Computed values

4H-SiC (P63mc), Sc substituting for Si adjacent to vanadium substituting for Si, both defects at cubic (k) sites of the Si sublattice, net magnetic moment 1 μB at q = +1 and 0 μB at q = 0, not the lowest-energy form but a metastable one at q = 0 | DD-r²SCAN (remark: the carrier changes its orbital on the way; such barriers missed their lab check, and real ones can be far lower) | Marcus capture barrier (hole capture at charge 0) 0.02 eV
c-In2O3, Se_O center, overall spin moment 0 μB when the defect charge is +2, 1 μB when it is +1 | DD-r²SCAN (remark: one charge is never the lowest (negative U); the host also self-traps holes; from an extrapolated curve; such barriers missed their lab check, and real ones can be far lower) | Marcus capture barrier (hole capture at charge +1) 0.05 eV
wurtzite AlN (P63mc), vacancy of Al next to a vacancy of N, net spin 0 μB at charge +2 and 1 μB at charge +1 | HISS (remark: the spin is unsure; may be a broken-symmetry spin state; such barriers missed their lab check, and real ones can be far lower) | Marcus capture barrier (hole capture at charge +1) 0.19 eV
rutile SnO2 (P42/mnm), Ag on Sn's site, net spin 0 μB at charge +1 and 1 μB at charge 0 | HISS (remark: a lower electronic state was found; such barriers missed their lab check, and real ones can be far lower) | Marcus capture barrier (electron capture at charge +1) 0.91 eV | classical capture barrier from the configuration-coordinate curves (hole capture at charge 0) 0.02 eV | Marcus capture barrier (hole capture at charge 0) 0.01 eV
beta-Si3N4, Ge_Si-P_Si pair, total magnetization (μB): 0 for q = -1, 1 for q = -2, metastable minimum for q = -2 | HSE06 (remark: it has rearranged away from the named sites; one charge is never the lowest (negative U); from an extrapolated curve; such barriers missed their lab check, and real ones can be far lower) | Marcus capture barrier (electron capture at charge -1) 0.19 eV
alpha-quartz SiO2 (P3221), Sn_Si-v_Si pair, overall spin moment 0 μB when the defect charge is 0, 1 μB when it is -1 | HISS (remark: a lower electronic state was found; the same atoms are lower as another defect; the carrier changes its orbital on the way; one vibration describes it poorly; such barriers missed their lab check, and real ones can be far lower) | Marcus capture barrier (electron capture at charge 0) 0.14 eV | classical capture barrier from the configuration-coordinate curves (hole capture at charge -1) 0.11 eV | Marcus capture barrier (hole capture at charge -1) 0.00 eV
GaP, v_P center, overall spin moment 1 μB when the defect charge is +2, 0 μB when it is +1 | DD-r²SCAN (remark: one charge is never the lowest (negative U); from an extrapolated curve; such barriers missed their lab check, and real ones can be far lower) | Marcus capture barrier (hole capture at charge +1) 0.09 eV
GaAs, Sn_As center, overall spin moment 1 μB when the defect charge is 0, 0 μB when it is -1 | HSE06 (remark: from an extrapolated curve; such barriers missed their lab check, and real ones can be far lower) | Marcus capture barrier (electron capture at charge 0) 1.80 eV | classical capture barrier from the configuration-coordinate curves (hole capture at charge -1) 0.05 eV | Marcus capture barrier (hole capture at charge -1) 0.02 eV